Simulation summary

We ran DFT (LDA) on RuGe (space group Pm-3m) (under uniaxial strain of -2.4% in the [001] direction) and found that its cell volume per atom is 13.0 Å³/atom.